DFT results

Cd₃Te₂S (P3m1, No. 156) by Boltzmann equation in r2SCAN → r2SCAN BTE lattice thermal conductivity at 300 K, averaged over x, y and z 3.61 W m-1 K-1, worst-direction phonon thermal conductivity kph at 300 K (Boltzmann transport, r2SCAN) 3.52 W m-1 K-1, anisotropy factor κ_lat(max)/κ_lat(min) at T = 300 K from the BTE with the r2SCAN meta-GGA 1.04, mean relative phonon linewidth at 300 K (BTE, r2SCAN) 2.97 %, fractional contribution of intermode tunnelling to κph at T = 300 K from the phonon Boltzmann equation in r2SCAN 2.29 %
Ni₃Fe₂ (I4/mmm, No. 139) by r2SCAN, for the best-conducting or the mean polarisation → energy ħω_pl of the lowest plasma resonance (highest-conductivity or mean polarisation) 11.72 eV
SiSe₂ (silicon(IV) selenide) (P-3m1, No. 164) by r2SCAN+rVV10 → maximum directional lattice thermal conductivity at 300 K from the Boltzmann transport equation with r2SCAN 19.34 W m-1 K-1
Ti₂YO₅ (Pmn2₁, No. 31) by r2SCAN+U → volumetric mass density 4.30 g/cm^3
Bi₂Er₅ (Cmcm, No. 63) by r2SCAN+rVV10 (remark: 4f moments left out; the magnetic order is undecided) → magnetization M 0.03 Bohr magnetons per atom
InNi₅La (P6₃/mmc, No. 194) by r²SCAN → enthalpy of formation -0.26 eV atom⁻¹
CuAu-ordered GaAlAs2 (P-4m2) by TASK → theoretical direct–fundamental bandgap difference (TASK) 0.17 eV
SnIrMg₂ (P6₃/mmc, No. 194) by r²SCAN → mean interband contribution to Im ε between 800 and 2500 nm 14.1, average C_abs/V of a small sphere in water (λ = 700–1350 nm) 5.6 μm² per μm³, average C_abs/V of a small sphere in water (λ = 400–700 nm) 20.1 μm² per μm³
Mg3MoO6 (R3) by r2SCAN+rVV10 → static dielectric constant κ 16.7
Ta3SiC (Cmcm), (150) surface by r²SCAN → surface energy per unit area 2.41 J/m^2
Pt₅Mn (P4/mmm, No. 123), gap: HSE06, wavelength: 248, period: 100, width: 30, height: 150 by Meep, on r2SCAN → wire-grid polarizer extinction ratio at 248 nm 19.2 dB, WGP transmittance at 248 nm 46 %
Co21B6Sb2 (Fm-3m) by r²SCAN → volumetric mass density 8.87 g/cm^3, signed distance to the hull of all other phases (positive above) 53 meV atom⁻¹, atomisation energy per atom 4.96 eV atom⁻¹, total DOS at the Fermi energy 0.88 per eV per atom